Simulation summary

Formula; Space group; Case; Method; Remark; Result
Ni3CuAl2; Cmmm; (100) surface plane, film thickness 3.5 Å; EAM (force field); -; surface energy γ 1.47 J/m²
Y5CuGa4; P4/mmm; (101) surface plane, film thickness 10.2 Å; PET-MAD-S 1.6 (machine-learned potential); -; surface energy γ 1.26 J/m²
CsNpCuS3; Cmcm; Co substituting for Cu, 1 in 6; DFT (PBEsol); doubtful; "DOS within ~0.4 eV of EF 1.022 states/eV per atom; spin polarization near the Fermi level 99.55 %; net spin magnetic moment per cell 16 Bohr magnetons; maximum local spin moment 2.908 Bohr magnetons"
TaNi4Al5; P4/mmm; (110) surface plane, film thickness 8.0 Å; DFT (r2SCAN); -; surface energy γ 1.92 J/m²
ordered In0.25Ga0.75; I4/mmm; (100) surface plane, film thickness 4.1 Å; hybrid DFT (HSE06); doubtful: it includes the strain energy of another functional's geometry; surface energy γ 0.58 J/m²
Hf3Ti7Ga3Sb3; P-62m; As-on-Sb substitution, 1 out of 6; PBEsol+DMFT; -; "maximum long-time d-shell magnetic moment in the paramagnetic phase 0.234 Bohr magnetons; largest unscreened (instantaneous) d-shell local moment 1.657 Bohr magnetons"
SrPdAuAsSb; P4/nmm; -; hybrid DFT (HSE06); -; cell volume per atom 22.8 Å³ per atom
Nb2Si25C27; R3m; long dopant–dopant distance; DFT (r2SCAN); doubtful: the moment doesn't fit the electron count, so bands are partly filled on this k-mesh; "net spin magnetic moment per cell 0.822 Bohr magnetons; maximum local spin moment 0.221 Bohr magnetons"
Ti4RuCoCu2; P4mm; neutral Co-on-Ti antisite defect (next to 1 Co, 5 Cu and 8 Ti), 32-atom cell, chemical potentials of the pure elements; MACE-MPA-0 (machine-learned potential); -; ΔEf 0.52 eV
NbV2Ga3F18; P-1; -; DFT (PBEsol); doubtful; CBM effective mass 4.92 m_e
IrRhZn4Si2; P-6m2; (11-20) surface, 10.1 Å film; DFT (PBEsol); -; DOS within ~0.2 eV of EF 0.325 states/eV per atom
PdGeS2Te; C2/m; -; r²SCAN+rVV10; -; Te–neighbour distance averaged over the 3 closest atoms 2.584 Å
ordered Hf0.5Ti0.5PtSe3Te; P1; -; optB88-vdW; -; DOS within ~0.4 eV of EF 0.277 states/eV per atom
Sc12CuIn3; P4/mmm; Pb-on-In substitution (site 1 of 2), 1 out of 6; DFT (PBEsol); doubtful: the average over energy may be far from the value at the Fermi level itself, and can even change the other way; spin polarization near the Fermi level 17.89 %
MgHg2Te3; Cc; -; PBEsol+D3(BJ); doubtful: it includes the strain energy of another functional's geometry; formation energy from the elements -0.22 eV/atom
B-V2O5; -; Cl-on-O substitution (site 1 of 3), doped with 3.33% chlorine; hybrid DFT (HSE06); doubtful; net spin magnetic moment per cell 1 Bohr magnetons
Ca3Ag4Al7; P-1; -; DFT-LDA; -; DOS within ~0.4 eV of EF 0.388 states/eV per atom
Rh3In; I4/mmm; -; r²SCAN+SOC; -; DOS within ~0.4 eV of EF 0.965 states/eV per atom
LuPb2; I4/mmm; -; WC; -; theoretical VBM–CBM gap 0.00 eV
RbLiZnO2; C2/m; -; HSE03; -; theoretical VBM–CBM gap 3.58 eV
IrCoCu2Al6; P3m1; -; DFT (r2SCAN); -; DOS within ~0.4 eV of EF 0.263 states/eV per atom
Li3SbNi2O6; C2/m; -; hybrid DFT (HSE06); -; theoretical VBM–CBM gap 4.51 eV
Hf3S2Se3Te; Cm; -; r²SCAN+SOC; doubtful: it includes the strain energy of another functional's geometry; formation energy from the elements -1.53 eV/atom
MgCu6Zn6; P6/mmm; neutral Zn-site vacancy (6-fold site), 39-atom cell, chemical potentials of the pure elements; hybrid DFT (HSE06); doubtful: it includes the strain energy of another functional's geometry; ΔEf 1.02 eV